Simulation summary

formula; space group; system; functional; remark; result
Y2O3 (yttria); No. 206; bixbyite-type, [100] tensile loading, all other stress components relaxed; RPBE; -; "tensile stress (true) at 1% extension 1.42 GPa; tensile stress (true) at 2.5% extension 3.66 GPa; tensile stress (true) at 5% extension 7.67 GPa; tensile stress (true) at 7.5% extension 11.9 GPa; tensile stress (true) at 10% extension 16.3 GPa; tensile stress (true) at 12.5% extension 20.7 GPa"
AlN; F-43m; in tension along [111], other stresses relaxed; r2SCAN; -; "tensile stress (true) at 1% extension 4.48 GPa; tensile stress (true) at 2.5% extension 11.0 GPa; tensile stress (true) at 5% extension 21.3 GPa; tensile stress (true) at 7.5% extension 30.2 GPa; tensile stress (true) at 10% extension 37.4 GPa; tensile stress (true) at 12.5% extension 42.1 GPa"
RhAl (rhodium aluminide); No. 221; under uniaxial tension along [110], all other stress components relaxed; r2SCAN; past the first instability in r2SCAN; "tensile stress (true) at 10% extension 23.6 GPa; tensile stress (true) at 12.5% extension 27.3 GPa; tensile stress (true) at 15% extension 30.1 GPa; tensile stress (true) at 17.5% extension 32.0 GPa; tensile stress (true) at 20% extension 33.3 GPa; tensile stress (true) at 22.5% extension 34.0 GPa"
NbAl3; I4/mmm; D022 structure, in uniaxial strain normal to (100), lateral lattice held; PBEsol; past the first instability in r2SCAN; "tensile stress (true) at 18% extension 28.2 GPa; tensile stress (true) at 21% extension 29.2 GPa; tensile stress (true) at 24% extension 29.5 GPa; tensile stress (true) at 27% extension 29.2 GPa; tensile stress (true) at 30% extension 28.6 GPa"
V (vanadium); No. 229; under uniaxial tension along [100], all other stress components relaxed; RPBE; past the first instability in r2SCAN; "tensile stress (true) at 7.5% extension 10.1 GPa; tensile stress (true) at 10% extension 12.4 GPa; tensile stress (true) at 12.5% extension 14.5 GPa; tensile stress (true) at 15% extension 15.8 GPa; tensile stress (true) at 17.5% extension 16.2 GPa; tensile stress (true) at 18.8% extension 16.1 GPa"
SiC (silicon carbide); No. 216; tensile axis [100], superimposed isotropic tension held at 2 GPa, remaining stresses relaxed, with the hydrostatically expanded crystal as the stress and strain reference; PBEsol; -; "tensile stress (true) at 30% extension 87.7 GPa; tensile stress (true) at 32.5% extension 89.1 GPa; tensile stress (true) at 35% extension 88.7 GPa; tensile stress (true) at 37.5% extension 86.9 GPa"
Rh2Si; Pnma; Co2Si-type structure, axes b < a < c, in tension along [100], other stresses relaxed; PBEsol; -; "tensile stress (true) at 15% extension 10.1 GPa; tensile stress (true) at 17.5% extension 11.8 GPa; tensile stress (true) at 20% extension 13.4 GPa; tensile stress (true) at 21.2% extension 13.9 GPa; tensile stress (true) at 22.5% extension 14.1 GPa; tensile stress (true) at 23.2% extension 14.1 GPa"
HfSi2 (hafnium disilicide); No. 63; C49-type, c < a < b, uniaxial tensile stress along [100], other stress components zero; PBEsol; past the first instability in r2SCAN; tensile stress (true) at 22.5% extension 21.3 GPa
W (tungsten); No. 229; ordered alloy with Ag substituting for 1 of 16 W atoms, W15Ag cell in Pm-3m, no net charge, uniaxial-stress tension in [100], other stress components zero; RPBE; -; "tensile stress (true) at 15% extension 20.0 GPa; tensile stress (true) at 17.5% extension 19.5 GPa"
ZnO (zinc(II) oxide); No. 186; wurtzite phase, tensile loading in the [2-1-10] direction under 4 GPa constant confining pressure, remaining stresses relaxed, stress and strain measured from the hydrostatically compressed state; RPBE; -; "tensile stress (true) at 15% extension 13.9 GPa; tensile stress (true) at 17.5% extension 14.7 GPa; tensile stress (true) at 18.8% extension 14.9 GPa; tensile stress (true) at 20% extension 14.8 GPa; tensile stress (true) at 20.3% extension 14.4 GPa; tensile stress (true) at 20.6% extension 13.3 GPa"
BAs (boron arsenide); No. 216; under uniaxial tension along [211], all other stress components relaxed; PBEsol; -; "tensile stress (true) at 1% extension 3.02 GPa; tensile stress (true) at 2.5% extension 7.32 GPa; tensile stress (true) at 5% extension 13.8 GPa; tensile stress (true) at 7.5% extension 19.5 GPa; tensile stress (true) at 10% extension 24.2 GPa; tensile stress (true) at 12.5% extension 27.8 GPa"
Ga2O3 (gallium(III) oxide); No. 167; corundum structure, uniaxial tension along [2-1-10], all other stress components relaxed; r2SCAN; -; "tensile stress (true) at 1% extension 2.99 GPa; tensile stress (true) at 2.5% extension 7.44 GPa; tensile stress (true) at 5% extension 14.3 GPa; tensile stress (true) at 7.5% extension 20.0 GPa; tensile stress (true) at 10% extension 24.4 GPa"
CoSi (cobalt monosilicide); No. 198; B20 structure, tension along [111], transverse stresses relaxed; r2SCAN; -; "tensile stress (true) at 1% extension 3.30 GPa; tensile stress (true) at 2.5% extension 7.92 GPa; tensile stress (true) at 5% extension 14.5 GPa; tensile stress (true) at 7.5% extension 20.0 GPa; tensile stress (true) at 10% extension 24.3 GPa; tensile stress (true) at 12.5% extension 27.6 GPa"
Ru (ruthenium metal); No. 194; ordered alloy with Re substituting for 1 of 16 Ru atoms, Ru15Re (P-6m2), uncharged cell, stretched in the [0001] direction with all other strains free to relax; r2SCAN; -; "tensile stress (true) at 10.5% extension 45.2 GPa; tensile stress (true) at 11.1% extension 45.2 GPa; tensile stress (true) at 11.4% extension 44.9 GPa; tensile stress (true) at 11.8% extension 44.6 GPa; tensile stress (true) at 12.5% extension 43.9 GPa; tensile stress (true) at 15% extension 40.2 GPa"
SnS2; P-3m1; 1T polytype, in tension along [2-1-10], other stresses relaxed; r²SCAN+rVV10; -; "tensile stress (true) at 1% extension 1.19 GPa; tensile stress (true) at 2.5% extension 2.78 GPa; tensile stress (true) at 5% extension 5.03 GPa; tensile stress (true) at 7.5% extension 6.83 GPa; tensile stress (true) at 10% extension 8.22 GPa; tensile stress (true) at 12.5% extension 9.35 GPa"
Sn (tin); No. 141; β-Sn structure, uniaxial tension along [100], other stress components relaxed; RPBE; so low a stress is rough, and there may be a later peak; "tensile stress (true) at 0.5% extension 0.04 GPa; tensile stress (true) at 1% extension 0.10 GPa"
Ta; Im-3m; in tension along [110], other stresses relaxed; RPBE; past the first instability in r2SCAN; tensile stress (true) at 7.5% extension 10.5 GPa
Sn4Ni3; No. 12; isotypic with Ni3Sn4 (b < c < a, β = 105°), stretched along [001] with all other stresses free to relax; PBEsol; -; "tensile stress (true) at 11.2% extension 7.27 GPa; tensile stress (true) at 12.5% extension 6.44 GPa"
Mo3Si (trimolybdenum silicide); No. 223; structure type Cr3Si, tensile axis ∥ [110], other σ_ij = 0; RPBE; -; "tensile stress (true) at 15% extension 26.0 GPa; tensile stress (true) at 17.5% extension 27.1 GPa"
KTaO3 (KTO); No. 221; cubic perovskite, uniaxial tension along [110], lateral stresses relaxed; r2SCAN; "run without spin, though a magnetic state lies lower at the highest stress; past the first instability in r2SCAN"; tensile stress (true) at 45% extension 60.7 GPa
Rh (rhodium metal); No. 225; uniaxial strain ⊥ (110), zero transverse strain; PBEsol; -; "tensile stress (true) at 1.2% extension 6.26 GPa; tensile stress (true) at 3% extension 14.2 GPa; tensile stress (true) at 6% extension 24.2 GPa; tensile stress (true) at 9% extension 30.7 GPa"
NiSi2 (nickel disilicide); No. 225; CaF2 prototype, tensile axis ∥ [110], all other σ_ij = 0; PBEsol; past the first instability in r2SCAN; tensile stress (true) at 25% extension 19.1 GPa
AlAs (aluminum arsenide); No. 216; stretched along [100] with all other stress components relaxed to a constant 8 GPa hydrostatic pressure, stress and strain in excess of their hydrostatic values; r2SCAN; past the first instability in r2SCAN; "tensile stress (true) at 22.5% extension 25.8 GPa; tensile stress (true) at 25% extension 28.5 GPa; tensile stress (true) at 27.5% extension 30.6 GPa; tensile stress (true) at 30% extension 31.6 GPa; tensile stress (true) at 32.5% extension 31.3 GPa; tensile stress (true) at 35% extension 28.7 GPa"
CoAl (cobalt aluminide); No. 221; under uniaxial tension along [211], all other stress components relaxed; PBEsol; -; "tensile stress (true) at 1% extension 2.95 GPa; tensile stress (true) at 2.5% extension 6.80 GPa; tensile stress (true) at 5% extension 12.1 GPa; tensile stress (true) at 7.5% extension 16.2 GPa; tensile stress (true) at 10% extension 19.4 GPa; tensile stress (true) at 12.5% extension 21.8 GPa"